Ge2PBr, two-dimensional crystal, under an in-plane biaxial strain of +1.2% by DFT (PBE) -> average nearest-neighbor distance ⟨dNN⟩ 2.506 Å, z_max − z_min of the atomic positions 8.598 Å, shortest Ge–neighbor distance in the first coordination shell 2.424 Å, first-shell Ge bond distance (max.) 2.991 Å
PbMnCl6 (space group Pmma), on the lattice of PbTiCl6 by rVV10 -> average nearest-neighbor distance ⟨dNN⟩ 2.590 Å, Mn-site bond length averaged over the 6 nearest neighbours 2.428 Å
NaAuBr2 (space group R-3m), cell parameters taken from AgAuBr2 by DFT (r2SCAN) -> average nearest-neighbor distance ⟨dNN⟩ 2.875 Å, Na-site bond length averaged over the 6 nearest neighbours 2.910 Å
RuNi (space group P4/mmm), cell parameters taken from RuIr by DFT (PBE) -> average nearest-neighbor distance ⟨dNN⟩ 2.712 Å, Ni-site bond length averaged over the 12 nearest neighbours 2.714 Å
Pb2SSe, two-dimensional crystal by DFT (PBE) -> average nearest-neighbor distance ⟨dNN⟩ 2.760 Å, z_max − z_min of the atomic positions 2.812 Å, lattice parameter along the a axis 4.329 Å, Pb-site bond length averaged over the 3 nearest neighbours 2.904 Å
Sr2TiSnO6 (space group I4/m), cell parameters taken from Sr2HfSnO6 by DFT (PBEsol) -> average nearest-neighbor distance ⟨dNN⟩ 2.137 Å, Ti-site bond length averaged over the 6 nearest neighbours 1.993 Å
Fe13Co3 (space group P4/mmm), +3% biaxial strain in the (001) plane, other dimensions held by DFT (PBE) -> average nearest-neighbor distance ⟨dNN⟩ 2.513 Å, shortest Fe–neighbor distance in the first coordination shell 2.509 Å, first-shell Fe bond distance (max.) 2.526 Å
PdNiGe2 (space group P21/m), +4.5% biaxial strain in the (010) plane, other dimensions held by DFT (PBE) -> average nearest-neighbor distance ⟨dNN⟩ 2.475 Å, shortest Pd–neighbor distance in the first coordination shell 2.575 Å, first-shell Pd bond distance (max.) 3.089 Å
GaSBr, two-dimensional crystal, under an in-plane biaxial strain of -0.5% by DFT (PBEsol) -> average nearest-neighbor distance ⟨dNN⟩ 2.441 Å, z_max − z_min of the atomic positions 5.577 Å, shortest Ga–neighbor distance in the first coordination shell 2.392 Å, first-shell Ga bond distance (max.) 2.538 Å
SnGe7 (space group P-43m), cell parameters taken from SnSi7 by DFT (PBE) -> average nearest-neighbor distance ⟨dNN⟩ 2.417 Å, Ge-site bond length averaged over the 4 nearest neighbours 2.419 Å
MgCdZn2O4 (space group P3m1), +2.25% axial strain along [11-20] at fixed cross-section by DFT (PBEsol) -> average nearest-neighbor distance ⟨dNN⟩ 2.003 Å, shortest O–neighbor distance in the first coordination shell 1.964 Å, first-shell O bond distance (max.) 2.234 Å
Ni3Cu3InSn (space group Pmm2), cell parameters taken from Ni3Au3InSn by DFT (r2SCAN) -> average nearest-neighbor distance ⟨dNN⟩ 2.462 Å, mean distance between the Cu site and its first-shell neighbors 2.820 Å
Re2Al (space group I4/mmm), cell parameters taken from Au2Al by DFT (PBEsol) -> average nearest-neighbor distance ⟨dNN⟩ 2.744 Å, Re-site bond length averaged over the 14 nearest neighbours 2.944 Å
LaBr2, sheet, +4% biaxial strain in its plane by DFT (PBE) -> average nearest-neighbor distance ⟨dNN⟩ 3.094 Å, z_max − z_min of the atomic positions 3.671 Å, shortest La–neighbor distance in the first coordination shell 3.094 Å, first-shell La bond distance (max.) 3.094 Å
B32 sodium thallide, biaxially strained by +3% in the (110) plane, cell otherwise fixed by DFT (PBE) -> average nearest-neighbor distance ⟨dNN⟩ 3.357 Å, shortest Tl–neighbor distance in the first coordination shell 3.351 Å, first-shell Tl bond distance (max.) 3.439 Å
GeAs2S2Te2 (space group Cm), on the lattice of GeSb2S2Te2 by DFT (r2SCAN) -> average nearest-neighbor distance ⟨dNN⟩ 2.394 Å, mean distance between the As site and its first-shell neighbors 2.859 Å
YSc2N3 (space group P-3m1), +1.6% axial strain along [1-100] at fixed cross-section by DFT (PBE) -> average nearest-neighbor distance ⟨dNN⟩ 2.317 Å, shortest Y–neighbor distance in the first coordination shell 2.396 Å, first-shell Y bond distance (max.) 2.406 Å
FeCoB2 (space group P21/m), shear strain of +2.4% between the [100] and [010] directions by DFT (PBEsol) -> average nearest-neighbor distance ⟨dNN⟩ 1.940 Å, shortest Co–neighbor distance in the first coordination shell 2.079 Å, first-shell Co bond distance (max.) 2.111 Å
high-temperature tetragonal niobyl phosphate, biaxially strained by -3% in the (001) plane, cell otherwise fixed by DFT (PBE) -> average nearest-neighbor distance ⟨dNN⟩ 1.593 Å, shortest O–neighbor distance in the first coordination shell 1.526 Å, first-shell O bond distance (max.) 1.763 Å
HfMoCN (space group P3m1), shear strain of +6.75% between the [11-20] and [0001] directions by DFT (PBE) -> average nearest-neighbor distance ⟨dNN⟩ 2.151 Å, shortest N–neighbor distance in the first coordination shell 2.155 Å, first-shell N bond distance (max.) 2.416 Å
Ta2Al3 (space group P4/m), cell parameters taken from Ta2Ga3 by DFT (PBEsol) -> average nearest-neighbor distance ⟨dNN⟩ 2.706 Å, Al-site bond length averaged over the 12 nearest neighbours 2.820 Å
Ba2LaNbO6 (space group C2/m), biaxially strained by -2.4% in the (010) plane, cell otherwise fixed by DFT (r2SCAN) -> average nearest-neighbor distance ⟨dNN⟩ 2.141 Å, shortest La–neighbor distance in the first coordination shell 2.332 Å, first-shell La bond distance (max.) 2.355 Å
CdZnS2 (space group P-4m2), biaxially strained by +1% in the (110) plane, cell otherwise fixed by DFT (PBE) -> average nearest-neighbor distance ⟨dNN⟩ 2.439 Å, shortest Zn–neighbor distance in the first coordination shell 2.396 Å, first-shell Zn bond distance (max.) 2.396 Å
FeIn2 (space group Fmmm), on the lattice of FeSn2 by DFT (PBE) -> average nearest-neighbor distance ⟨dNN⟩ 2.730 Å, In-site bond length averaged over the 15 nearest neighbours 3.207 Å
Sb2Se3, sheet by DFT (PBEsol) -> average nearest-neighbor distance ⟨dNN⟩ 2.820 Å, z_max − z_min of the atomic positions 6.844 Å, lattice parameter along the a axis 3.997 Å, mean distance between the Se site and its first-shell neighbors 2.875 Å
CdMnS2 (space group Cm), +2.4% uniaxial strain along [100], other dimensions held by DFT (PBE) -> average nearest-neighbor distance ⟨dNN⟩ 2.456 Å, shortest Cd–neighbor distance in the first coordination shell 2.554 Å, first-shell Cd bond distance (max.) 2.584 Å
CdZnO2 (space group P3m1), cell parameters taken from MgZnO2 by DFT (PBEsol) -> average nearest-neighbor distance ⟨dNN⟩ 1.961 Å, Cd-site bond length averaged over the 4 nearest neighbours 2.064 Å
titanium(IV) selenide (space group P-3m1), cell parameters taken from SnSe2 by PBE+D3(BJ) -> average nearest-neighbor distance ⟨dNN⟩ 2.631 Å, Ti-site bond length averaged over the 6 nearest neighbours 2.631 Å
HgSiCSe, two-dimensional crystal, under an in-plane biaxial strain of +3% by DFT (PBE) -> average nearest-neighbor distance ⟨dNN⟩ 2.111 Å, z_max − z_min of the atomic positions 3.216 Å, shortest Hg–neighbor distance in the first coordination shell 2.303 Å, first-shell Hg bond distance (max.) 2.303 Å
Ba2ZrSnO6 (space group P4/mmm), cell parameters taken from Ba2TiSnO6 by DFT (PBEsol) -> average nearest-neighbor distance ⟨dNN⟩ 2.190 Å, Zr-site bond length averaged over the 6 nearest neighbours 2.037 Å
WMoS2Se2 (space group Cm), +3.6% shear strain between [010] and [001] by PBE+D3(BJ) -> average nearest-neighbor distance ⟨dNN⟩ 2.434 Å, shortest S–neighbor distance in the first coordination shell 2.393 Å, first-shell S bond distance (max.) 2.422 Å
plumbous oxide, two-dimensional crystal, under an in-plane biaxial strain of +1% by DFT (PBEsol) -> average nearest-neighbor distance ⟨dNN⟩ 2.227 Å, z_max − z_min of the atomic positions 2.691 Å, shortest Pb–neighbor distance in the first coordination shell 2.227 Å, first-shell Pb bond distance (max.) 2.481 Å